Simulation summary

low-density a-InGaZnO4 (ρ = 5.53 g/cm³), O atom (neighbours Zn at 1.91 Å (which has 4 O), In at 2.05 Å (4 O), In at 2.25 Å (6 O), In at 2.52 Å (6 O)), undefected host, quenched structure no. 6, broadening width 1 eV, energies corrected to reproduce the experimental peak in ZnO | r²SCAN with a full core hole (remark: such values missed their lab check; a learned potential made the glass) | O K-edge XANES onset energy at σ = 0.25 Mb: 531.39 eV | E_centroid (O K-edge XAS, 528–548 eV): 538.53 eV | X-ray absorption peak energy Ep (O K edge, 1st of 4 peaks): 533.3 eV | E_peak (O K-edge XAS, 2nd of 4 peaks): 535.2 eV | E_peak (O K-edge absorption, peak 3 of 4): 537.2 eV | O K-edge XAS peak position (4th of 4 peaks): 542.0 eV